Compound & Symmetry & Method & Result \\
\hline
CuHg$_{2}$GaS$_{4}$ & I-42m & SevenNet-0 (machine-learned potential) & volume 22.8 Å³ per atom \\
SrAuZn & Pnma & DFT (r2SCAN) & density of electronic states g(E) within roughly 0.4 eV on either side of the Fermi level 0.551 states/eV per atom \\